Computed values

DFT (r2SCAN) predicts that ordered Sc₀.₂In₀.₆Al₀.₂N (space group R3m) has a computed band gap of 0.83 eV.

DFT (r2SCAN) gives Al1 As3 Ga5 N3 (space group P3m1) (+2.4% biaxial strain in the (0001) plane) a computed band gap of 0.00 eV.

PBE0 gives Al2SSe2 (space group I41md) (-3.6% uniaxial strain along [110], other dimensions held) a computed band gap of 4.13 eV.

PBEsol+DMFT gives Sc3Ti3FeBiSb (space group P-62m) a computed band gap of 0.00 eV.

hybrid DFT (HSE06) gives Au1 Ge4 (space group Ccce) (-1.2% biaxial strain in the (010) plane) a computed band gap of 0.00 eV.

DFT (r2SCAN) predicts that Ag4AlGa3Te8 (space group C2) has a computed band gap of 0.88 eV.

DFT (r2SCAN) predicts that Mg2 N4 Sb1 Tl1 (space group Pmn2₁) has a computed band gap of 1.02 eV.

DFT (r2SCAN) predicts that As3 B5 P1 Sb1 (space group R3m) has a computed band gap of 0.62 eV.

HSEsol predicts that La2 Ni1 Sb1 (space group Pnma) (+1% uniaxial strain along [001]) has a computed band gap of 0.00 eV.

rVV10 gives Se1 Sn1 (space group P2₁/m) a computed band gap of 0.50 eV. In experiments on Se1 Sn1 (B29, Pnma), the band gap is 0.88 eV.

PBEsol+D3 gives ordered Rb₀.₅Na₂.₅As (space group Immm) (+1% biaxial strain in the (010) plane) a computed band gap of 0.00 eV.

HSE06+D3(BJ) predicts that Bi1 Nb2 Te3 (space group P3̄m1) has a computed band gap of 0.00 eV.

DFT (LDA) predicts that ordered W₀.₂₅Mo₀.₇₅Se₂ (space group P6̄m2) (-1% biaxial strain in the (0001) plane) has a computed band gap of 0.90 eV.

hybrid DFT (HSE06) predicts that Cu1 Mn4 Te8 (space group F4̄3m) has a computed band gap of 0.00 eV.

hybrid DFT (HSE06) gives B2 N4 Sc1 Y1 (space group Pmm2) a computed band gap of 1.27 eV.

DD-RSH-CAM gives B6 N1 P5 (space group Pmm2) (+1.5% biaxial strain in the (001) plane) a computed band gap of 1.60 eV.